Calculations on a C atom (in C6H5S; bonded to H and 2 C, and to O of the surface) of reacted PhSH (split into C6H5S (on O and Ru) and H (on Ru)) on (2×2)-O_hcp/Ru(0001) at θ_O = 0.25 (adsorbate coverage of 0.99 per nm²) with r2SCAN ΔSCF on r2SCAN+rVV10 geometries (remark: not checked against measurements; other products may be lower) yield a core-level C 1s binding-energy shift (relative to C bonded to H and 2 C in gaseous PhSH, C-C 1.39 to 1.40 Å, after adding the adsorbate-free surface's work function) of 0.56 eV, an initial-state part of the C 1s shift (relative to C bonded to H and 2 C in gaseous PhSH, C-C 1.39 to 1.40 Å, after adding the adsorbate-free surface's work function) of 2.50 eV and a final-state (screening) part of the C 1s shift (relative to C bonded to H and 2 C in gaseous PhSH, C-C 1.39 to 1.40 Å, after adding the adsorbate-free surface's work function) of -1.94 eV.
Calculations on a C atom (in C6H14AlO2; bonded to 3 H and C; one of 4 alike) of the adsorbed product of the step O-H* + Al(OiPr)3 → O-Al(OiPr)2* + iPrOH on hydroxylated α-Al2O3(0001), with 15.3 bridging OH per nm² (coverage 0.73 per nm²) with PBEsol ΔSCF on r2SCAN+rVV10 geometries (remark: not checked against measurements; the product may have lower forms) yield a core-level C 1s binding-energy shift (relative to C bonded to 3 H and C in gaseous Al(OiPr)3) of -1.48 eV.
With PBEsol ΔSCF on r2SCAN+rVV10 geometries, we obtain for a C atom (bonded to H and 2 C; one of 5 alike) of intact adsorbed PhSH on amorphous HfO2 with 6.7 OH per nm² (coverage 0.84 per nm²) (remark: not checked against measurements; one small patch, and a learned potential made the glass) a core-level C 1s binding-energy shift (relative to C bonded to H and 2 C in gaseous PhSH, a mean over 5 such atoms) of -0.75 eV.
With RPBE ΔSCF on r2SCAN+rVV10 geometries, we obtain for a C atom (bonded to O and 2 C, and to Mo of the surface; one of 2 alike) of intact adsorbed 2,2,6,6-tetramethyl-3,5-heptanedione (enol) on bare Mo(110) (coverage 0.65 per nm²) (remark: not checked against measurements) a core-level C 1s binding-energy shift (relative to C bonded to O and 2 C in gaseous Hthd, a mean over 2 such atoms, after adding the adsorbate-free surface's work function) of -2.42 eV.
With HSE06 ΔSCF, we obtain for a C atom (bonded to 1 N at 1.62 Å and 4 Si at 1.84 to 1.88 Å; bonded to the added N; 1.7 Å into the 4H-SiC from the interface at the Si face (0001) of 4H-SiC) at a C dangling bond (backed by three Si, a C adatom over a second-layer C) with N in place of the C (charge +2; 0.1 Å into the 4H-SiC from the interface at the Si face (0001) of 4H-SiC) in a stack of SiO2 on the polar faces of 4H-SiC (remark: atoms' shifts narrowly missed their lab check; one small model of the interface) a C 1s binding energy shift with respect to the average in the interior of defect-free 4H-SiC of 2.37 eV.
Calculations on a C atom (bonded to 3 H and Al) of intact adsorbed AlMeCl2 on clean (111) surface of copper (adsorbate coverage of 1.14 per nm²) with RPBE ΔSCF on r2SCAN+rVV10 geometries (remark: not checked against measurements) yield a core-level C 1s binding-energy shift (relative to C bonded to 3 H and Al in gaseous AlMeCl2, after adding the adsorbate-free surface's work function) of -2.61 eV.
With HSE06 ΔSCF on r2SCAN+rVV10 geometries, we obtain for a C atom (in CH3; bonded to 3 H, and to C of the surface) of reacted GaMe3 (split into C2H6Ga (on O) and C2H6 (with CH3 from the slab, with no bond to the surface)) on α-cristobalite SiO2(101) with 4.9 OCH3 per nm² (coverage 0.61 per nm²) (remark: not checked against measurements; other products may be lower) a C 1s CLS (ref.: C bonded to 3 H and Ga in GaMe3 gas) of -0.21 eV.
Calculations on a C atom (bonded to 3 H and In, and to Ta of the surface; one of 2 alike) of intact adsorbed InMe3 on clean cubic TaN(100) in a distorted geometry (adsorbate coverage of 0.65 per nm²) with r2SCAN ΔSCF on r2SCAN+rVV10 geometries (remark: not checked against measurements; the thin slab distorts; the surface is metastable, as it has a lower form; the slab is probably too thin, so it may be 0.4 eV off; at best metastable, as a reacted form is lower) yield a C 1s CLS (ref.: C bonded to 3 H and In in InMe3 gas, WF of adsorbate-free surface added) of -1.42 eV, an initial-state part of the C 1s shift (relative to C bonded to 3 H and In in gaseous InMe3, after adding the adsorbate-free surface's work function) of 0.79 eV and a final-state (screening) part of the C 1s shift (relative to C bonded to 3 H and In in gaseous InMe3, after adding the adsorbate-free surface's work function) of -2.21 eV.
Calculations on a C atom (in C2H6Al; bonded to 3 H and Al; C-Al 1.96 Å) of reacted AlMe3 (split into C2H6Al (on O) and CH3 (on Zn)) on hydroxylated wz-ZnO(0001) (5.6 μ-OH nm⁻²) (adsorbate coverage of 0.92 per nm²) with r2SCAN ΔSCF on r2SCAN+rVV10 geometries (remark: not checked against measurements; the slab has an unscreened polarization field; other products may be lower) yield a C 1s core-electron binding energy shift (ΔCEBE) relative to C attached to 3 H and Al in an isolated Al(CH3)3 molecule of -3.02 eV, an initial-state shift ΔE$_{init}$(C 1s) relative to C bonded to 3 H and Al in a free AlMe3 molecule of -2.11 eV and a ΔE$_{FS}$ for C 1s relative to C bonded to 3 H and Al in gaseous AlMe3 of -0.91 eV.